1. Al₂PAs [P3m1]: LDA+SOC calculated band-gap energy 1.52 eV
2. SnBiF₅ [C2/c]: DFT-r2SCAN (remark: without LO-TO splitting) highest optical phonon frequency at Γ 503 cm^-1
3. Ti4ZrCu [P4/mmm]: r2SCAN+SOC formation enthalpy -0.02 eV/atom
4. Mo₂CuAl₉ [P312]: r2SCAN+SOC D(E) averaged from about 0.4 eV below to about 0.4 eV above EF 0.450 states/eV per atom
5. CaGa₂ [P6₃/mmc]: DFT-PBEsol calculated band-gap energy 0.00 eV
6. ZrRu2Si [Fm-3m], at 3 GPa: PET-MAD-S 1.6 (machine-learned potential) orientation-averaged phonon thermal conductivity at 300 K 22.59 W m⁻¹ K⁻¹, mean phonon thermal conductivity κph at 300 K, excluding phonon-isotope scattering 25.65 W m⁻¹ K⁻¹
7. BeZn₃Te₄ [P4̄m2], (100) biaxial strain, ε = +2.4%: r2SCAN+D3(BJ)-ATM average ε∞ 7.632, polarization-averaged long-wavelength refractive index 2.763
8. Mg₃TaRh₄ [R3̄m]: DFT-PBEsol electrical resistivity at 300 K 9.7 μΩ-cm
9. SrNi₂As₂ [I4/mmm]: OFR2 D(E) averaged from about 0.2 eV below to about 0.2 eV above EF 0.626 states/eV per atom
10. PbLaO₂F [P2₁/m]: DFT-r2SCAN reciprocal of the direction-averaged inverse hole effective mass 1.249 m_e, G_Hill 21.30 GPa, VRH Young's modulus 54.95 GPa, Voigt-Reuss-Hill Poisson ratio ν_VRH 0.290, aggregate compressional wave velocity VP 3.290 km/s
11. MgZn4Se5 [I-4m2]: r2SCAN+D4 static dielectric constant 8.8
12. Nb₃Mn₂Ag [P4/mmm]: BLYP D(E) averaged from about 0.4 eV below to about 0.4 eV above EF 0.791 states/eV per atom